{"compound": "AlGaMg3N4", "space_group": "Cc", "method": "GW (G₀W₀@r²SCAN)", "calculated maximum gap around the Fermi energy [eV]": 3.599, "calculated energy gap between occupied and unoccupied states [eV]": 3.599}
{"compound": "orthorhombic lanthanum manganite", "method": "r²SCAN", "maximum atom-resolved spin moment [Bohr magnetons]": 3.556, "experiment": "ordered moment 3.7 μB (orthorhombic, for Mn, 4.2 K)"}
{"compound": "YTe2", "space_group": "P4/nmm", "system": "neutral Te-on-Y antisite, 24-atom cell, Y-rich", "method": "vdW-DF-C09", "remark": "doubtful: it includes the strain energy of another functional's geometry", "defect formation enthalpy ΔH_f [eV]": 6.60}
{"compound": "CuIr2Nb", "space_group": "I4/mmm", "method": "r²SCAN+SOC", "DOS within ~0.2 eV of E_F [states/eV per atom]": 0.550, "Fermi velocity averaged over the Fermi surface [10⁵ m/s]": 4.776}